Within r2SCAN, Ce4PaS10 in I4/m, tetragonal is found to have a Ce 5d PDOS at EF (states/eV/Ce atom) of 0.023, a Ce 4f PDOS at EF (states/eV/Ce atom) of 2.51, a Pa 6d PDOS at EF (states/eV/Pa atom) of 0.021, a Pa 5f PDOS at EF (states/eV/Pa atom) of 0.11 and a S 3p PDOS at EF (states/eV/S atom) of 0.024.
CaGa2Ge in Pnma, orthorhombic was studied in r2SCAN, where its Ca 3d PDOS at EF (states/eV/Ca atom) equals 0.20, its Ga 4s PDOS at EF (states/eV/Ga atom) equals 0.030, its Ga 4p PDOS at EF (states/eV/Ga atom) equals 0.18, its Ge 4s PDOS at EF (states/eV/Ge atom) equals 0.064 and its Ge 4p PDOS at EF (states/eV/Ge atom) equals 0.15.
IrIn6 in P4/mmm, tetragonal was studied in r2SCAN, where its Ir 5d PDOS at EF (states/eV/Ir atom) equals 0.52, its In 5s PDOS at EF (states/eV/In atom) equals 0.10 and its In 5p PDOS at EF (states/eV/In atom) equals 0.28.
Within r2SCAN, RhAl2 in I4/mmm is found to have a Rh 4d PDOS at EF (states/eV/Rh atom) of 0.44 and an Al 3p PDOS at EF (states/eV/Al atom) of 0.14.
Within r2SCAN+rVV10, PtAsS4 in C2/m is found to have a Pt 5d PDOS at EF (states/eV/Pt atom) of 0.29, an As 4s PDOS at EF (states/eV/As atom) of 0.56, an As 4p PDOS at EF (states/eV/As atom) of 0.038 and a S 3p PDOS at EF (states/eV/S atom) of 0.56.
Sr2NiGa in R3m, rhombohedral was studied in r2SCAN+rVV10, where its Sr 4d PDOS at EF (states/eV/Sr atom) equals 0.69, its Ni 3d PDOS at EF (states/eV/Ni atom) equals 0.64, its Ga 4s PDOS at EF (states/eV/Ga atom) equals 0.049 and its Ga 4p PDOS at EF (states/eV/Ga atom) equals 1.00.
Zr4Co3Ge in Pm, monoclinic was studied in r2SCAN, where its Zr 4d PDOS at EF (states/eV/Zr atom) equals 0.56, its Co 3d PDOS at EF (states/eV/Co atom) equals 0.47, its Ge 4s PDOS at EF (states/eV/Ge atom) equals 0.020 and its Ge 4p PDOS at EF (states/eV/Ge atom) equals 0.27.
Cr2MnAl in Immm, orthorhombic was studied in r2SCAN, where its Cr 3d PDOS at EF (states/eV/Cr atom) equals 0.69, its Mn 3d PDOS at EF (states/eV/Mn atom) equals 0.63 and its Al 3p PDOS at EF (states/eV/Al atom) equals 0.40.
Within r2SCAN, Zr4C3Sb in P63/mmc is found to have a Zr 4d PDOS at EF (states/eV/Zr atom) of 0.28, a C 2p PDOS at EF (states/eV/C atom) of 0.071, a Sb 5s PDOS at EF (states/eV/Sb atom) of 0.015 and a Sb 5p PDOS at EF (states/eV/Sb atom) of 0.47.
Within r2SCAN, Sr3In2Sn3 in Cmcm, orthorhombic is found to have a Sr 4d PDOS at EF (states/eV/Sr atom) of 0.24, an In 5s PDOS at EF (states/eV/In atom) of 0.050, an In 5p PDOS at EF (states/eV/In atom) of 0.16, a Sn 5s PDOS at EF (states/eV/Sn atom) of 0.032 and a Sn 5p PDOS at EF (states/eV/Sn atom) of 0.24.
Within r2SCAN, Ag5Al7 in Pmm2 is found to have an Ag 4d PDOS at EF (states/eV/Ag atom) of 0.060 and an Al 3p PDOS at EF (states/eV/Al atom) of 0.27.
ScIr6Al5 in Immm was studied in r2SCAN, where its Sc 3d PDOS at EF (states/eV/Sc atom) equals 0.13, its Ir 5d PDOS at EF (states/eV/Ir atom) equals 0.23 and its Al 3p PDOS at EF (states/eV/Al atom) equals 0.052.